- a free-standing (001) film of 6 cation layers cut from polar orthorhombic (Pca21) Hf0.5Zr0.5O2, polar axis c, Hf and Zr in alternate planes, with 2 HF taken up on each face per 26 Å² cell, faces named by its polarization as cut: r2SCAN+rVV10 (remark: not checked against measurements; the film left that phase as it relaxed, and what it became depends on the search) effective coordination number in cation layer 1 (counted from the polarization's positive face) 6.8, effective coordination number in cation layer 2 (counted from the polarization's positive face) 6.7, effective coordination number in cation layer 3 (counted from the polarization's positive face) 6.7, effective coordination number in cation layer 4 (counted from the polarization's positive face) 6.7, effective coordination number in cation layer 5 (counted from the polarization's positive face) 6.7, effective coordination number in cation layer 6 (counted from the polarization's positive face) 6.8
- polar o-phase (Pca21) ZrO2 (001) film with 6 layers of metal ions and vacuum on both sides, polar axis c, with 1 × (O²⁻ added on the positive face and O²⁻ taken off on the negative face) per 27 Å² cell, faces named by its polarization as cut: r2SCAN+rVV10 (remark: not checked against measurements; the film left that phase as it relaxed, and what it became depends on the search) effective coordination number in cation layer 1 (counted from the polarization's positive face) 5.0, effective coordination number in cation layer 2 (counted from the polarization's positive face) 6.7, effective coordination number in cation layer 3 (counted from the polarization's positive face) 6.7, effective coordination number in cation layer 4 (counted from the polarization's positive face) 6.6, effective coordination number in cation layer 5 (counted from the polarization's positive face) 6.3, effective coordination number in cation layer 6 (counted from the polarization's positive face) 4.9
- freestanding (110) film of cubic-phase CeO2 (fluorite, space group Fm-3m) with a thickness of 8 cation layers, double-sided H2O adsorption, 1 per side per 42 Å² cell: r2SCAN+rVV10 (remark: not checked against measurements; sensitive to the arrangement of H) effective coordination number in cation layer 1 (counted from the face with the higher vacuum level) 6.0, effective coordination number in cation layer 2 (counted from the face with the higher vacuum level) 7.8, effective coordination number in cation layer 3 (counted from the face with the higher vacuum level) 8.0, effective coordination number in cation layer 4 (counted from the face with the higher vacuum level) 8.0, effective coordination number in cation layer 5 (counted from the face with the higher vacuum level) 8.0, effective coordination number in cation layer 6 (counted from the face with the higher vacuum level) 8.0
- polar o-phase (Pca21) HfO2 (001) film with 6 layers of metal ions and vacuum on both sides, polar c axis, +3% in-plane biaxial strain, unpassivated, face labels refer to the polarization before relaxation: r2SCAN+rVV10 (remark: not checked against measurements; the film left that phase as it relaxed, and what it became depends on the search) effective coordination number in cation layer 1 (counted from the polarization's positive face) 5.1, effective coordination number in cation layer 2 (counted from the polarization's positive face) 6.6, effective coordination number in cation layer 3 (counted from the polarization's positive face) 6.7, effective coordination number in cation layer 4 (counted from the polarization's positive face) 6.7, effective coordination number in cation layer 5 (counted from the polarization's positive face) 6.6, effective coordination number in cation layer 6 (counted from the polarization's positive face) 5.1
- a free-standing (0001) film of 2 cation layers cut from wurtzite (P63mc) ZnO, 2×2 cell, with 2 × (OH⁻ added on the positive face and H⁺ added on the negative face) per 36 Å² cell: r2SCAN+rVV10 (remark: not checked against measurements) effective coordination number in cation layer 1 (counted from the polarization's positive face) 4.3, effective coordination number in cation layer 2 (counted from the polarization's positive face) 3.8
- a free-standing (0001) film of 6 cation layers cut from α (corundum, R-3c) Al2O3, indexed on a 4.8 × 4.8 × 13.0 Å cell, bare: r2SCAN+rVV10 (remark: not checked against measurements) effective coordination number in cation layer 1 (counted from the surface, mean of both faces) 4.3, effective coordination number in cation layer 2 (counted from the surface, mean of both faces) 5.9, effective coordination number in cation layer 3 (counted from the surface, mean of both faces) 5.8
- freestanding anatase (I41/amd) TiO2 (001) slab with 6 cation layers, (2×2) surface cell of 57 Å², 6 H2O adsorbed per side: r2SCAN+rVV10 (remark: not checked against measurements; some molecules are loosely bound and turn easily; sensitive to the arrangement of H) effective coordination number in cation layer 1 (counted from the face with the higher vacuum level) 5.6, effective coordination number in cation layer 2 (counted from the face with the higher vacuum level) 5.9, effective coordination number in cation layer 3 (counted from the face with the higher vacuum level) 6.0, effective coordination number in cation layer 4 (counted from the face with the higher vacuum level) 6.0, effective coordination number in cation layer 5 (counted from the face with the higher vacuum level) 5.9, effective coordination number in cation layer 6 (counted from the face with the higher vacuum level) 5.6
- unsupported ultrathin film of rutile-phase SnO2 (P42/mnm) consisting of 6 cation planes parallel to (101), double-sided HF adsorption, 3 per side per 27 Å² cell: r2SCAN+rVV10 (remark: not checked against measurements) effective coordination number in cation layer 1 (counted from the surface, mean of both faces) 5.9, effective coordination number in cation layer 2 (counted from the surface, mean of both faces) 6.0, effective coordination number in cation layer 3 (counted from the surface, mean of both faces) 6.0
- free-standing wz-GaN(11-20) (bulk space group P6_3mc, thickness of 10 cation layers), double-sided HCl adsorption, 1 per side per 29 Å² cell: r2SCAN+rVV10 (remark: not checked against measurements) effective coordination number in cation layer 1 (counted from the surface, mean of both faces) 3.4, effective coordination number in cation layer 2 (counted from the surface, mean of both faces) 4.0, effective coordination number in cation layer 3 (counted from the surface, mean of both faces) 4.0, effective coordination number in cation layer 4 (counted from the surface, mean of both faces) 4.0, effective coordination number in cation layer 5 (counted from the surface, mean of both faces) 4.0